Al replacing Ga neighboring Mg replacing Zn in InGaZnO$_{4}$ (indium gallium zinc oxide) in P2/m (Ga and Zn ordered in rows, charge 0, atom: O with 1 Al at 1.80 Å, 1 Mg at 1.97 Å, 1 Zn at 1.98 Å and 1 Ga at 2.19 Å, 1.8 Å from the defect) was studied in HSE06 ΔSCF on r2SCAN geometries (remark: such values missed their lab check), where its O 1s core-level shift relative to the same site in the perfect crystal equals -0.19 eV and its O 1s core-level binding energy shift relative to the average over O sites in the perfect crystal equals -0.12 eV.
CaGe in Cmcm (r2SCAN structure, axes c < a < b) was studied in LAK + Boltzmann transport with a constant mean free path (remark: the same calculation in r2SCAN missed its lab check; the mean Hall coefficient's sign depends on the scattering that is assumed; so anisotropic that a polycrystal's value can lie far from the mean), where its ordinary Hall coefficient R$_{0}$ at 295 K in a weak field parallel to a (negative for electron-like carriers) equals -13.2 ×10⁻¹⁰ m³/C, its ordinary R$_{H}$ at 295 K (H ∥ b, low-field limit, negative if electron-like) equals 8.18 ×10⁻¹⁰ m³/C, its initial slope dρ_H/dB of the ordinary Hall resistivity at 295 K for B ∥ c (negative if electron-like) equals -4.12 ×10⁻¹⁰ m³/C and its orientation-averaged normal Hall coefficient at 295 K (low field, negative for n-type conduction) equals -3.05 ×10⁻¹⁰ m³/C.
HCOOH adsorbed on a-Al$_{2}$O$_{3}$ with a surface OH coverage of 7.2 per nm² (1.11 nm² cell, gas at 10 Pa) was studied in transition-state theory on HSE06-D3(BJ)//r2SCAN+rVV10 (remark: not checked against measurements; includes a surface proton's move; one patch of a glass that a learned potential made; the slab has a lower form), where its log₁₀ of the equilibrium fractional surface coverage of the undissociated molecule at 250 °C, reactions excluded equals -1.5.
0.5 ML Ir/fcc Ir(110) with random lattice-site occupation (mean of 2 samples, 125 Å² surface cell) was studied in r2SCAN + Boltzmann transport (remark: this method missed its lab check), where its diffusivity of surface scattering, 1 - p (0 if perfectly specular) equals 0.802, its direction-averaged (ρ − ρ$_{bulk}$)·d per surface of a thick film equals 5.61 μΩ cm nm, its resistivity size-effect coefficient per surface, Δρ × t, thick-film limit, transport along [1-10] equals 4.43 μΩ cm nm and its resistivity size-effect coefficient per surface, Δρ × t, thick-film limit, transport along [001] equals 6.78 μΩ cm nm.
Within RPBE, Cu at the coincidence interface of Ir(111) with O-terminated α-quartz SiO2(0001) (one solute atom per 0.83 nm², matched at 13:4 surface cells, rotated by 13.9°, SiO2 strained by -0.4% and -0.4%) (remark: not checked against measurements; an idealized interface, with no sites tried inside the SiO2; the partner has distorted) is found to have a ΔE$_{seg}$ for the most stable segregation site, bulk Ir substitutional reference (negative = attractive) of -0.96 eV.
the TeOF + F⁻ channel of DEA to gaseous TeOF$_{2}$ was studied in PBE0-D3(BJ)//ωB97X-D3(BJ) (remark: not checked against measurements), where its thermochemical onset at 0 K equals 0.74 eV.
diffusion of the Sc self-interstitial along the coincidence interface of Al3Sc(111) with Si-terminated 3C-SiC(111) (matched at 4:13 surface cells, rotated by 13.9°, SiC strained by 4.1% and 4.1%) was studied in DFT (PBEsol) (remark: the same calculation in r2SCAN missed its lab check; an idealized interface; the defect's lowest form includes an antisite, and might come apart; a path might leave an antisite behind; may depend on the cell's width), where its energy barrier to migration along [10-1] equals 1.76 eV, its energy barrier to migration along [-12-1] equals 1.76 eV, its migration barrier along the easiest direction, referenced to bulk equals 0.94 eV and its migration barrier in the easiest direction minus the bulk's, plus the segregation energy equals -1.41 eV.
Within r2SCAN with HSE06 band edges, Mn replacing Y in cubic yttrium sesquioxide in Ia-3 (on the 8a site with 6 O neighbours at a mean 2.28 Å) (remark: a further charge may be stable; this method missed its lab check) is found to have a highest stable charge state of 1 e and a minimum stable charge state of -1 e.
Within ωB97X-D3(BJ), the reactant complex (RC) for the abstraction TaF$_{5}$(g) + H(g) → TaF$_{4}$(g) + HF(g) (doublet) is found to have a scissile Ta–F bond distance of 1.85 Å, a bond order (Mayer) of the Ta–F bond broken on going from reactants to products of 1.07, a H-F internuclear distance for the bond formed in going from reactants to products of 3.46 Å and a H-F Mayer bond order (bond formed by the reaction) of 0.00.
N out-diffusion at Si-terminated IrSi(011) (axes b < a < c, 1.3 N atoms/nm², from its most stable site up to 2.15 Å deep to that on the surface) was studied in rev-vdW-DF2 + harmonic transition-state theory (remark: not checked against measurements; a whole plane shifted sideways, so it may depend on the slab's size), where its log₁₀ rate constant (s⁻¹) at 200 °C equals 6.2, its log₁₀ rate constant (s⁻¹) at 300 °C equals 7.4 and its log₁₀ rate constant (s⁻¹) at 400 °C equals 8.3.
one Au atom on suspended single-layer 1H-WS$_{2}$ containing one W vacancy was studied in rev-vdW-DF2 on r2SCAN+rVV10 geometries (remark: the same calculation in r2SCAN+rVV10 missed its lab check), where its adsorption energy at the most stable site, relative to the isolated atom (positive = bound) equals 3.21 eV and its most favourable site energy, adatom on the perfect sheet taken as zero equals -2.39 eV.
a free pair of neutral iridium and gold atoms (lowest electronic state found, head-on collision, by centre-of-mass energy) was studied in scalar-relativistic CCSD(T) (remark: not checked against measurements; lacks spin-orbit coupling, which matters here), where its r$_{min}$ at 1 eV equals 2.010 Å and its r$_{min}$ at 100 eV equals 1.262 Å.
An Al atom (bonded to 1 H at 1.60 Å and 3 N at 1.91 to 1.92 Å; 0.7 Å into the Al0.25Ga0.75N from the interface at the metal face (0001) of Al0.25Ga0.75N) in a stack of Si3N4 on the polar faces of Al0.25Ga0.75N was studied in r2SCAN ΔSCF on HSE06 geometries (remark: atoms' shifts narrowly missed their lab check; one small model of the interface; the frozen core made Al's shifts 12% off in test molecules), where its Al 2p core-electron binding energy shift (ΔCEBE), with the Al$_{0.25}$Ga$_{0.75}$N interior average set to zero equals -0.29 eV.
Within ωB97X-D3(BJ), the reactant-side complex (gas-phase protolysis, Al(CH$_{3}$)$_{3}$ + H$_{2}$O$_{2}$ → Al(CH$_{3}$)$_{2}$(OOH) + CH$_{4}$) (singlet) is found to have a scissile Al–C bond distance of 1.99 Å, a bond order (Mayer) of the Al–C bond broken on going from reactants to products of 0.97, a scissile H–O bond distance of 0.98 Å, a bond order (Mayer) of the H–O bond broken on going from reactants to products of 0.93, an Al-O internuclear distance for the bond formed in going from reactants to products of 2.07 Å and an Al-O Mayer bond order (bond formed by the reaction) of 0.43.
Within RPBE//rev-vdW-DF2, the reaction CHCHCH* → C2H2* + CH* on Al/Co-terminated CoAl(110) (remark: not checked against measurements) is found to have an energy of reaction with all species adsorbed separately of -0.90 eV.
gaseous Ir(C2H4) (name: (ethylene)iridium) was studied in binary-encounter-Bethe (BEB) theory on Hartree-Fock orbitals with an ωB97M-V threshold (remark: not checked against measurements; Hartree-Fock's electronic state may differ from DFT's), where its σ$_{ion}$ (total, electron impact, 50 eV) equals 11.6 Å², its σ$_{ion}$ (total, electron impact, 70 eV) equals 12.0 Å², its σ$_{ion}$ (total, electron impact, 100 eV) equals 11.6 Å², its σ$_{ion}$ (total, electron impact, 200 eV) equals 9.14 Å², its σ$_{ion}$ (total, electron impact, 500 eV) equals 5.37 Å² and its σ$_{ion}$ (total, electron impact, 1000 eV) equals 3.26 Å².
The ISF lying in the (111) plane of ZnSe (zinc monoselenide) in F-43m (under 2% compressive biaxial strain in the plane) was studied in HSE06 on r2SCAN geometries (remark: not checked against measurements), where its planar fault energy equals 9.0 mJ/m².
Within DFT (PBEsol), (La, Al)-codoped HfO$_{2}$ in the antipolar Pbca structure (6.25% and 6.25% cation substitution, respectively, with compensating vacancies at 3.12% of O sites) (stress-free, one quasi-random Hf28La2Al2O62 cell) (remark: not checked against measurements; the polar phase is strongly distorted) is found to have a total energy difference with respect to the polar Pca2_1 polymorph of -6.0 meV per formula unit.
the gas-phase reaction BCl2(OPh) → BCl2 + OPh was studied in a collision-limit estimate on ωB97M(2)//PBE0-D3(BJ) (remark: not checked against measurements), where its log10 of the upper-bound first-order rate constant (s⁻¹) in the high-pressure limit at 200 °C equals -34.6, its log10 of the upper-bound first-order rate constant (s⁻¹) in the high-pressure limit at 300 °C equals -25.1 and its log10 of the upper-bound first-order rate constant (s⁻¹) in the high-pressure limit at 400 °C equals -18.5.
the reaction MoCl$_{5}$* + Al* → MoCl$_{4}$* + AlCl* on the Mo(110) surface was studied in optB88-vdW//rev-vdW-DF2 (remark: the same calculation in rev-vdW-DF2 missed its lab check; close to its periodic image, so may depend on the cell's size; only an estimate, as no saddle converged; further bonds break past the saddle), where its E$_{act}$ vs. separately adsorbed reactants equals 0.35 eV.
Within optB88-vdW//r2SCAN+rVV10, the reaction [C2H3O2]* + Mo(PhEt)2 → [C2H3O2]Mo(PhEt)* + PhEt (Mo(PhEt)2 = bis(ethylbenzene)molybdenum) at a full inhibitor layer of acetic acid (bound by AcOH + OH* → C2H3O2* + H2O; 3.4 per nm²), less one molecule per cell, on amorphous SiO2 with 4.1 OH per nm² (1.45 nm² cell) (remark: not checked against measurements; one patch of a glass that a learned potential made; the separated products may be too high; the slab has a lower form) is found to have a ΔE$_{rxn}$ (separated reactants → separated products) of 1.31 eV.
Within r2SCAN + T-matrix and Boltzmann transport, F at an interstitial site in MgO (magnesium monoxide) in Fm-3m (charge -1, no free-carrier scattering, 1e20 defects/cm³) (remark: this method missed its lab check on dopants that give free carriers; the defect's scattering is probably a little low) is found to have a mean defect-induced phonon scattering rate at 2 THz of 540 ns⁻¹, a mean defect-induced phonon scattering rate at 3 THz of 600 ns⁻¹, a mean defect-induced phonon scattering rate at 4 THz of 480 ns⁻¹, a mean defect-induced phonon scattering rate at 6 THz of 330 ns⁻¹, a mean defect-induced phonon scattering rate at 8 THz of 160 ns⁻¹ and a mean defect-induced phonon scattering rate at 12 THz of 210 ns⁻¹.
Within rev-vdW-DF2, an ordered monolayer of the thiol C12H23F3S (R-SH → RS* + H*, R = 12,12,12-trifluorododecyl, H* on a surface anion) on bare anatase TiO2(101) (3.45 molecules per nm², 2 per cell) (remark: protons moved, so the layer isn't quite the equation's product) is found to have a N$_{gauche}$ in the tails of 0 per cell, an avg. no. of bonds to substrate of 1 per molecule and an average S–Ti bond length (molecule–surface) of 2.79 Å.
Within transition-state theory on r2SCAN+rVV10, the reaction RuCpEt(CO)2 → RuC9H10O2* (in which the surface's Si-N bond parts; RuCpEt(CO)2 = dicarbonyl(cyclopentadienyl)(ethyl)ruthenium) at a full inhibitor layer of acetylacetone (enol) (bound by Hacac + NH2* → C5H7O2* + NH3; 3.4 per nm²), less one molecule per cell, on amorphous Si3N4 with 4.3 NH2 and 4.3 NH per nm² (1.16 nm² cell, gas at 10 Pa) (remark: not checked against measurements; its edge-sharing tetrahedra may be unusually reactive; one patch of a glass that a learned potential made; the slab has a lower form; with estimated vibrations) is found to have a log10 of the frequency factor for reaction of the adsorbed molecule in s⁻¹ at 250 °C of 11.4 and a log10 of the first-order rate constant for reaction of the adsorbed species, in s⁻¹, at 250 °C of -9.3.
Within rev-vdW-DF2, the reaction CHCHCHCCH* → CHCHCCH* + CH* on Al-terminated θ-CuAl2(001) (remark: not checked against measurements) is found to have an energy of reaction with all species adsorbed separately of 0.14 eV.
Within DFT (LDA), Al:HfO$_{2}$ (polar Pca2_1, 12.5% cation substitution, adjacent cation planes ⊥ a filled in sequence, compensating vacancies on 3.12% of O sites) (stress-free, Hf28Al4O62 cell, uniform polarization reversal with oxygen crossing the cation planes, through Pbcm) (remark: not checked against measurements) is found to have a barrier height for polarization switching of 176.5 meV per formula unit, an end-point energy difference of the switching path (final minus initial) at fixed dopant arrangement of 40.7 meV per formula unit and a c-axis spontaneous polarization, half the polarization change on switching of 81.5 μC/cm².
A C atom (bonded to 2 H and C, and to 2 Ru of the surface; one of 2 alike) of intact adsorbed C2H4 on bare Ru(0001) (coverage 0.99 per nm²) was studied in RPBE ΔSCF on r2SCAN+rVV10 geometries (remark: not checked against measurements), where its chemical shift of the carbon 1s binding energy relative to C with 2 H and one C as neighbours in C$_{2}$H$_{4}$ vapour after adding the work function of the surface without adsorbate equals -1.61 eV.
a Si dangling bond (backed by two Si and one O) with added H near the interface of HfO2/SiO2 on Si(001) (0.6 Å into the Si from interface 1, the upper (001) face of Si against SiO2) was studied in hybrid DFT (HSE06) (remark: one site in one model; a lower structure may be missing; this method missed its lab check), where its energy change on passivation, with atoms exchanged with H$_{2}$ molecules and the Fermi level at the centre of the silicon band gap (negative if energy is released) equals -1.26 eV.
Within scalar-relativistic r2SCAN, a free pair of neutral potassium and iridium atoms (lowest electronic state found, positive if the Ir end is positive) is found to have an electric dipole moment μ(r = 2.2 Å) of -6.66 D.
Mg replacing Ga in corundum-type gallium sesquioxide was studied in r2SCAN with HSE06 band edges + a polaron self-interaction correction (remark: a charge may not be stable; this method missed its lab check on levels), where its zero-phonon line (ZPL) for electron capture at q = 0 equals 3.62 eV, its Franck-Condon shift d$_{FC}$ for capture of an electron by a center of charge 0 equals 1.18 eV, its avg. phonon energy (e⁻ capture at q = 0) equals 55 meV, its lower bound on the Huang–Rhys factor S for electron capture in charge state 0 equals 21.5, its classical electron capture barrier for charge state 0 equals 1.25 eV and its spectral width of the emission at T = 300 K (e⁻ capture, initial q = 0) equals 0.68 eV.
phosphorus substituted for tungsten at the (112)[1-10] symmetrical tilt grain boundary in C11b-structured WSi$_{2}$ (one solute atom per 0.82 nm²) was studied in RPBE (remark: not checked against measurements), where its Rice-Wang change in work of separation per solute atom, solute at its most stable site on either fracture surface (negative if embrittling) equals -1.92 eV.
Within r2SCAN + harmonic transition-state theory, a near-interface Si dangling-bond defect backed by one Si and two O in SiO$_{2}$ on Si(110) (1.4 Å into the amorphous SiO2 from interface 1, total charge +1, reaction: Si-H + H on an anion → bare Si + H2) (remark: one path at one site in one model; only H's modes are counted; no tunnelling; the same calculation in HSE06 missed its lab check) is found to have a k$_{f}$,H/k$_{f}$,D at 125 °C of 3.9, a k$_{f}$,H/k$_{f}$,D at 400 °C of 2.4, a KIE (k$_{H}$/k$_{D}$) of the reverse reaction at 125 °C of 2.0 and a KIE (k$_{H}$/k$_{D}$) of the reverse reaction at 400 °C of 1.9.